{"formula": "VRh", "sg": "Cmmm", "xc": "TM", "DOS within ~0.2 eV of EF [states/eV per atom]": 0.773, "average band velocity magnitude at EF [10⁵ m/s]": 2.677}
{"formula": "ZrRuPdGa", "sg": "I-4m2", "xc": "PBEsol", "remark": "without LO-TO splitting", "maximum zone-center phonon frequency (no LO-TO splitting) [1/cm]": 222}
{"formula": "GaAlP2", "sg": "Pmn21", "xc": "r2SCAN+D4+SOC", "remark": "doubtful: it includes the strain energy of another functional's geometry", "formation energy from the elements [eV atom⁻¹]": -0.6}
{"formula": "Cu2NiSiO4", "sg": "P2/m", "xc": "r2SCAN", "wavenumber of the lowest-lying optical phonon at the Brillouin zone centre (negative if imaginary) [1/cm]": 89.58}
{"formula": "TiNi2Si2", "sg": "I4/mmm", "xc": "BLYP", "mean atomic volume [Å³/atom]": 14}
{"formula": "Ru2SiP", "sg": "P4/mmm", "xc": "r2SCAN", "DOS within ~0.2 eV of EF [states/eV per atom]": 0.492, "orientationally averaged unscreened plasma frequency [eV]": 6.222, "in-plane Drude plasma frequency [eV]": 6.561, "bare c-axis plasma frequency ωp,c [eV]": 5.482, "mean ρ0 × λ over crystal directions [10⁻¹⁶ Ω m²]": 9.421, "resistivity–mean free path product in the basal plane [10⁻¹⁶ Ω m²]": 8.641}
{"formula": "Ta2WTi", "sg": "F-43m", "xc": "TPSS", "DOS within ~0.2 eV of EF [states/eV per atom]": 1.413, "average band velocity magnitude at EF [10⁵ m/s]": 4.799}
{"formula": "Sn4S6TeSe", "sg": "P3m1", "xc": "r2SCAN", "directionally averaged hole effective mass (harmonic mean) [m₀]": 0.539}
{"formula": "MgTiRhTl", "sg": "F-43m", "xc": "r2SCAN", "compression modulus [GPa]": 127}
{"formula": "Cs2NaRhCl6", "sg": "Fm-3m", "xc": "PBEsol", "remark": "doubtful", "⟨ε∞⟩": 3.445, "directionally averaged long-wavelength refractive index": 1.856}
{"formula": "MgZrN2", "sg": "R-3m", "case": "+1% biaxial strain in the (0001) plane", "xc": "MACE-MPA-0+D3(BJ) (machine-learned potential)", "strain energy per atom [meV/atom]": 3.318, "mean in-plane stress (negative in compression) [GPa]": 4.618}
{"formula": "Ga3AlPAs3", "sg": "Amm2", "case": "+0.75% biaxial strain in the (001) plane", "xc": "GFN1-xTB (tight binding)", "mean atomic volume [Å³/atom]": 23}
{"formula": "BaSrSb2O4Cl2", "sg": "Amm2", "xc": "MACE-MPA-0 (machine-learned potential)", "polycrystalline shear modulus in the Voigt-Reuss-Hill approximation [GPa]": 23.38, "Young's modulus (Voigt–Reuss–Hill average) [GPa]": 59.02, "maximum zone-centre phonon frequency ω_max of the modelled cell [1/cm]": 579.9, "ΔH_mix relative to SrSbO2Cl (Cmcm) and BaSbO2Cl (Cmcm) [meV/atom]": 5.039, "ν (Hill average)": 0.262, "longitudinal sound velocity vl (polycrystalline) [km s⁻¹]": 3.882}
{"formula": "LaPdSi", "sg": "I41md", "case": "+0.75% uniaxial strain along [110]", "xc": "r2SCAN", "wavenumber of the lowest-lying optical phonon at the Brillouin zone centre (negative if imaginary) [1/cm]": 72.94}
{"formula": "PbN3Cl", "sg": "P21/m", "xc": "SG4", "remark": "doubtful: it includes the strain energy of another functional's geometry", "formation energy from the elements [eV atom⁻¹]": -0.1}
{"formula": "AcZn2PN4", "sg": "I-42m", "case": "+2.25% biaxial strain in the (100) plane, other dimensions held", "xc": "PBEsol", "static k value": 19}